| Compound | Space group | Functional | Bulk modulus B [GPa] | lab value |
|---|---|---|---|---|
| AlN | Fm-3m | DFT-PBEsol | 263 | bulk modulus = 221 GPa (rocksalt) |
| Mg4CaBaAs4 | P2/m, monoclinic | PET-OMAD-S (machine-learned potential) | 48 | - |
| MoZr2N3 | Immm, orthorhombic | SevenNet-l3i5 (machine-learned potential) | 257 | - |
| BeCdSSe | Pmm2, orthorhombic | DFT-PBEsol | 70 | - |
| HfNbAlC | P-3m1 | PET-MAD-S 1.6 (machine-learned potential) | 151 | - |
| Cd2TeS | P4/mmm, tetragonal | PET-OMat-S (machine-learned potential) | 53 | - |
| Mo4SSe4Te3 | P3m1, trigonal | r2SCAN+rVV10 | 46 | - |
| V5HfN6 | P-6m2, hexagonal | PET-OMat-S (machine-learned potential) | 308 | - |
| AlInSc2O6 | R3, rhombohedral | MACE-MPA-0 (machine-learned potential) | 174 | - |
| MnCoLuO4 | R3m, rhombohedral | PET-OMat-S (machine-learned potential) | 150 | - |
| Tl2ClBr | P4/mmm, tetragonal | DFT (LDA) | 33 | - |
| Sn5Si3 | P3m1, trigonal | MACE-MPA-0 (machine-learned potential) | 53 | - |